Calculated properties

When the band of the O-H stretch of hydrogen-bonded OH bonded to Si and Zr (one mode per cell) at the reacting site after the step O-SiMe3* + ZrCl4 → O-ZrCl3* + SiMe3Cl (earlier: SiMe3(NMe2) binds at O-H and loses NMe2 as HNMe2) on α-cristobalite SiO2(101) with 4.9 single silanols per nm² (1.6 nm² cell) is calculated with r²SCAN+rVV10 (remark: such values missed their lab check in r2SCAN+rVV10; the product may have lower forms), the harmonic vibrational wavenumber ν̃ is 3566 1/cm and the harmonic freq. (deuterated, H → D) is 2597 1/cm.